First-principles data

MoSi2-type Au$_2$Al (I4/mmm) / r2SCAN+SOC / density of electronic states g(E) within roughly 0.4 eV on either side of the Fermi level 0.233 states/eV per atom
Y$_4$ScSb$_5$, (100) slab, roughly 14 Å in thickness, a {310} face of the cubic parent, outermost yttrium substituted with lutetium / HSE06 hybrid DFT / workfunction 4.3 eV
cubic BaSrSi (F$\bar{4}$3m) / r2SCAN+SOC (remark: doubtful: it includes the strain energy of another functional's geometry) / ΔH$_f$ -0.4 eV/atom
tetragonal Ti$_2$Nb$_3$N$_5$ (I4/mmm) / SevenNet-0 (machine-learned potential) / mean atomic volume 11 A^3/atom
monoclinic ordered Ge$_{0.75}$Si$_{0.25}$C (Pm), neutral C on the Ge site (1-fold site), 32-atom supercell / optB88-vdW / density of electronic states g(E) within roughly 0.4 eV on either side of the Fermi level 0.233 states/eV per atom
tetragonal AgCuAl$_2$Se$_4$ (I$\bar{4}$2m), (100) surface plane, 8.4-Å-thick slab / r2SCAN+D3(BJ) (remark: doubtful: it includes the strain energy of another functional's geometry) / surface energy γ 1.1 J m-2
Hg3SSeTe (Imm2) / HSE06 hybrid DFT / theoretical E$_{gap}$ (HOMO-LUMO) 0.034 eV
tetragonal ordered K$_{0.5}$Rb$_{0.5}$CaAs (P4mm) / DD-RSH-CAM / energy at which optical absorption first reaches 10 per micrometre 2.950 eV / optical reflectivity at a wavelength of 589 nm 19.56 % / refractive index at 589 nm 2.586 / imaginary part of the refractive index at 589 nm 0.000 / refractive index at 193 nm 1.138 / imaginary part of the refractive index at 193 nm 1.634
orthorhombic Ca$_3$SnF$_2$ (Cmcm), neutral Sn vacancy, 24-atom supercell / r2SCAN meta-GGA / total spin magnetic moment of the cell 2 μB / largest on-site spin moment 0.042 μB
Ta3WS6Te2 (P1), P substituting for S (next to 2 Ta and 1 W), 1 in 24 / r2SCAN+D3(BJ) / density of electronic states g(E) within roughly 0.4 eV on either side of the Fermi level 0.534 states/eV per atom
ScZrRuAg (P4mm) / r2SCAN+D3(BJ) / mean atomic volume 18 A^3/atom
orthorhombic Mg$_8$Au$_3$Bi$_2$ (Cmmm), (010) surface plane, 14.6-Å-thick slab / HSE06 hybrid DFT / workfunction 4.5 eV